Calculations on Br5Cs2Li2Na (space group C2/m, No. 12) with r2SCAN (remark: doubtful: the cell and its end members may not have kept one structure) yield an energy of mixing from Cs2Li3Br5 and Cs2Na3Br5 in the C2/m structure of -22.21 meV/atom.